DFT results

Calculations on P replacing Ta (P_Ta) in amorphous Ta28.57O71.43 (at.%) (mean value for the sites sampled) with r2SCAN (remark: the same calculation in HSE06 failed its lab check; a learned potential made the glass) yield a transition level above valence band (+1/0) of 0.34 eV, a transition level above valence band (0/-1) of 3.88 eV, a transition level above valence band (-1/-2) of 2.93 eV and a transition level above valence band (0/-2) of 3.40 eV.